DFT results

With PBEsol on r²SCAN geometries, we obtain for Os migration by the vacancy mechanism in RuSi (space group Pm-3m) (starting from Os on Si's site and a vacancy of Si, whose lowest pair has Os moved to Ru's site) (remark: the same calculation in r2SCAN missed its lab check; may not be converged with the cell's size) an extrinsic diffusion activation energy (fixed vacancy concentration) of 1.35 eV.